Calculated properties

* AlH(CH3)2 adsorbed on Al/Ni-terminated NiAl(110) precovered with 3.0 Me-amd per nm², 1.64 nm² cell, Me-amd: N,N'-dimethylacetamidinate: rev-vdW-DF2 closest Al(ads)–Ni(surf) contact 2.60 Å, shortest Al(adsorbate)–Al(surface) bond length 2.73 Å, closest H(ads)–Ni(surf) contact 1.54 Å, longest Al-C bond length in the adsorbate 2.03 Å, Al–H bond length in the adsorbate 1.83 Å